Computed values

With r2SCAN+rVV10, we obtain for zinc and tungsten co-doped Hf₀.₅Zr₀.₅O₂, monoclinic P21/c polymorph, 6.25% and 6.25% of cation sites respectively (zero stress, one Hf₁₄Zr₁₄Zn₂W₂O₆₄ special quasirandom structure (SQS)) an effective coordination number (ECN) of Zn of 4.8, a d_mean(Zn), bond length of 2.066 Å, an effective coordination number (ECN) of Hf of 6.7, a d_mean(Hf), bond length of 2.123 Å, an effective coordination number (ECN) of Zr of 6.6 and a d_mean(Zr), bond length of 2.134 Å.